DFT results

According to r2SCAN+rVV10, the band of the symmetric Si-Cl stretch of Cl bonded to Si (mixed with the motion of the slab's own bonds; Si-Si stretch of Si bonded to three Cl and Si; the lower in wavenumber of 2 such; one mode per cell) at the reacting site after the step SiHCl3(g) → SiCl3* + H* (at the two atoms of one dimer (bare Si and bare Si)) on clean Si(001)-2×1 (2.4 nm² cell) (remark: the product may have lower forms; less sure, as it couples to atoms that were held) has a contribution of the assigned motion to the band of 41 %.

At the r2SCAN level, interstitial Sn in Pd2Si (P-62m) (remark: not checked against measurements; a lower, disordered structure isn't counted) shows a dissolution energy of Sn, referenced to bulk Sn of 0.58 eV.

According to r2SCAN+rVV10//rev-vdW-DF2, Ti(CH$_{3}$CH(CH$_{3}$)O)4 on Ti$_{5}$Si$_{3}$ (0001), Si/Ti-terminated (remark: the same calculation in rev-vdW-DF2 missed its lab check on binding energies; run without spin, with rev-vdW-DF2's change with spin added) has an adsorption free energy in the harmonic approximation at 200 °C and 10 Pa of -2.22 eV, an adsorption free energy in the harmonic approximation at 300 °C and 10 Pa of -1.85 eV and an adsorption free energy in the harmonic approximation at 400 °C and 10 Pa of -1.47 eV.

At the LAK on r2SCAN geometries level, a Ga atom (neighbours O at 1.80, 1.85, 1.87 and 1.89 Å; nearest metal Ga at 3.25 Å; 2.45 Å from the defect) at interstitial H (charge +1; as a hydroxyl; nearest metals In at 2.5 Å, Ga at 2.5 Å, Zn at 2.9 Å, In at 2.9 Å and In at 3.1 Å) in amorphous In-Ga-Zn-O (In:Ga:Zn = 5:1:3) (remark: such values missed their lab check; a learned potential made the glass; includes a lasting rearrangement of the glass) shows a ⁷¹Ga quadrupolar coupling constant C_Q of -15.5 MHz and an asymmetry η$_{Q}$ of the quadrupole coupling tensor of 0.65.

At the r2SCAN+rVV10//rev-vdW-DF2 level, H$_{2}$O on Cl-precovered Ru(0001) (6.9 Cl/nm²) (surface cell area 1.02 nm²) (remark: the same calculation in rev-vdW-DF2 missed its lab check on clean surfaces) shows a chemisorption or physisorption energy (negative if bound) of -0.87 eV and an adsorption energy difference from the bare surface (positive if weaker) of -0.13 eV.

At the transition-state theory on HSE06-D3(BJ)//r2SCAN+rVV10 level, the ligand transfer F* + Hhfac → hfac* + HF, which hands hfac to the added Al atom (originally bonded to 5 F) on α-AlF$_{3}$(01$\bar{1}$2) with a single AlF$_{3}$ ad-unit (1.92 nm² surface cell) (remark: r2SCAN+rVV10 missed its lab check on barriers; a higher saddle may lie on the way; a lower path may exist; the barrier may be largely the molecule's release from another site; the products lie above the transition state) shows a log10(k/s⁻¹) from the adsorbed state at 150 °C of -12.6, a log10(k/s⁻¹) from the adsorbed state at 250 °C of -7.7 and a log10(k/s⁻¹) from the adsorbed state at 350 °C of -4.4.

According to PW6B95-D3(BJ)//ωB97X-D3(BJ), the reactant complex of the gas-phase ligand exchange Co(Me-amd)2 + Zn(C2H5)2 → Co(Me-amd)(C2H5) + Zn(Me-amd)(C2H5) (quartet; Me-amd: N,N'-dimethylacetamidinate) (remark: not checked against measurements) has a 298 K enthalpy referenced to the isolated reactants of -56.5 kJ mol⁻¹.

According to rev-vdW-DF2, the reaction 6 AlH3(N(CH3)3)(g) + WCl6(g) → W(s) + 6 AlCl(g) + 6 N(CH3)3(g) + 9 H2(g) (remark: this method missed its lab check, putting depositions too far uphill) has an electronic contribution to the reaction energy of 3.72 eV, a free energy of reaction, ΔG$_{r}$, at 200 °C and a partial pressure of 1 bar for each gas of -5.91 eV, a free energy of reaction, ΔG$_{r}$, at 300 °C and a partial pressure of 1 bar for each gas of -7.77 eV and a free energy of reaction, ΔG$_{r}$, at 400 °C and a partial pressure of 1 bar for each gas of -9.64 eV.

At the r2SCAN+rVV10 level, the band of the Si-O stretch of OH bonded to Si (mixed with the motion of the slab's own bonds; 4 modes per cell) at the reacting site after the step B-O-H* + HfCl4 → B-O-HfCl3* + HCl (earlier: BCl3 binds at O-H and loses Cl as HCl, then H2O replaces the grafted group's Cl with OH, releasing HCl (twice)) on α-cristobalite SiO$_{2}$(101) surface with 4.9 single silanol groups per nm² (cell area 1.6 nm²) (remark: not checked against measurements; the product may have lower forms) shows an infrared intensity per cell for polarization perpendicular to the surface of 150 km/mol.

According to DD-r2SCAN, the sulfur-vacancy pair ($\mathrm{S_{O}}$–$\mathrm{V_{O}}$) in m-HfO$_{2}$ (3-fold Hf-coordinated O site (mean distance 2.08 Å) and 3-fold Hf-coordinated O site (mean distance 2.08 Å), total magnetic moment 1 μB for q = +1 and 0 μB for q = 0, metastable configuration for q = 0) (remark: such barriers missed their lab check, and real ones can be far lower) has a classical electron capture barrier at charge +1 from the configuration coordinate diagram of 0.17 eV and an electron capture barrier from Marcus theory (initial charge state +1) of 0.12 eV.

At the r2SCAN level, an O atom (bonded to 2 In and 2 Zn; 3.40 Å from the defect) at an O vacancy holding two H (charge 0; as two H on metals; the missing O was bonded to 3 In and 1 Zn; nearest metals In at 1.7 Å, Zn at 2.3 Å, In at 2.4 Å, In at 2.7 Å and In at 3.6 Å) in amorphous In-Zn oxide (In:Zn = 1:3) (remark: such values missed their lab check; a learned potential made the glass) shows a ¹⁷O QCC (C_Q) of 2.72 MHz and an asymmetry η$_{Q}$ of the quadrupole coupling tensor of 0.73.

According to r2SCAN, interstitial rhodium ($\mathrm{Rh_{i}}$) diffusion in IrO$_{2}$ (P4$_{2}$/mnm) (remark: not checked against measurements) has an E$_{m}$ along [001] of 0.15 eV, a barrier to long-range 3D migration of 1.89 eV and a formation energy of the highest transition state for Rh migration, referenced to bulk Rh of 5.06 eV.

At the PBE0-D4//rev-vdW-DF2 level, gaseous GaC6H16N in the saturated vapor over solid Ga2(NiPr2)2H4 (molecular solid in C2/c, primitive cell of 2 formula units, assumed to pack like the corresponding aluminum compound) (remark: the same calculation in rev-vdW-DF2 missed its lab check on differences between like compounds; melting and decomposition are ignored; this method overstates metal-organics' vapor pressures, on average over tenfold; a very soft mode may overstate the entropy and pressure) shows a mole fraction at the temperature giving a vapor pressure of 1 Torr of 0.0049.

At the HSE06 level, the beryllium-yttrium pair ($\mathrm{Be_{Al}}$–$\mathrm{Y_{Al}}$) in w-AlN (charge 0, spin 1/2, about C1 symmetry, nucleus: Al with 4 N at 1.84 to 1.94 Å, 1.94 Å from the atom with the most spin) (remark: the isotropic part lacks core polarization) shows an isotropic ²⁷Al HFCC of -19.3 MHz and an axial part b of the aluminum-27 hyperfine interaction (A∥ = A$_{iso}$ + 2b) of 0.75 MHz.

According to PBEsol ΔSCF on r2SCAN+rVV10 geometries, a Cl atom (in Cl3Ti; bonded to Ti) of reacted TiCl4 (split into Cl3Ti (on Ge and Si) and Cl (on Si)) on clean Si$_{0.5}$Ge$_{0.5}$(100)-p(2×2) with buckled dimers (adsorbate coverage of 0.82 per nm²) (remark: not checked against measurements; one random arrangement of the alloy; other products may be lower; less sure, as electrons probably drifted into a level that the hole pulls down) has a Cl 2p3/2 binding energy minus that of Cl bonded to Ti in gaseous TiCl$_{4}$ of -2.58 eV.

At the rev-vdW-DF2 level, a chemisorbed N atom on cyclopentadienyl-modified Mo(110) (2.3 ligands/nm²) (surface cell area 1.75 nm²) shows a q$_{ads}$ (Bader) of -1.23 e, a Δφ on adsorption of 0.15 eV and a highest unscaled harmonic adsorbate frequency ω$_{max}$ of 566 cm⁻¹.